DFT results

| formula | space group | system | method | result |
|---|---|---|---|---|
| orthorhombic Mg<sub>2</sub>ZnAs<sub>2</sub> | Ibam | - | TM | V/N 19.2 Å³ per atom |
| hexagonal Hf<sub>3</sub>Ti<sub>3</sub>CoSeS | P-6 | (0001) in-plane biaxial strain of +1.6% | PBEsol+DMFT | maximum dynamically screened moment of a d shell in the paramagnetic state 0.115 μ_B; largest unscreened (instantaneous) d-shell local moment 1.615 μ_B; mass enhancement m*/m 1.152 |
| rhombohedral Li<sub>3</sub>MoO<sub>3</sub>Br<sub>3</sub> | R3 | - | DD-r²SCANH | calculated E<sub>gap</sub> 4.29 eV |
| orthorhombic Au<sub>3</sub>SbO<sub>6</sub> | Cmmm | - | SevenNet-l3i5 (machine-learned potential) | V/N 14.5 Å³ per atom |